Simulation summary

Formula & Symmetry & System & measured & Theory & Result \\
\hline
CuSn$_{3}$O$_{4}$ & I4mm & 2D sheet, N = 2 layers & - & rev-vdW-DF2 & mean nearest-neighbour (NN) spacing 2.059 Å; vertical height h between the lowest and highest atoms 7.236 Å; average layer spacing d$_{avg}$ 4.829 Å \\
YMoSe$_{3}$ & P3m1 & 2D sheet, layer count 1 & - & PBE+rVV10L & density of electronic states g(E) within roughly 0.2 eV on either side of the Fermi level 0.456 states/eV per atom; spin polarization ratio near the Fermi energy 11.92 %; maximum local spin moment 1.039 Bohr magnetons \\
Hf$_{3}$C$_{2}$N & I4/mmm & (001) facet, t$_{film}$ = 20.6 Å & - & PBEsol & density of electronic states g(E) within roughly 0.2 eV on either side of the Fermi level 0.178 states/eV per atom \\
Sb2Se3 & Pnma & - & electron mass = 2.2 m_e & LDA & electron effective mass 0.16 mₑ \\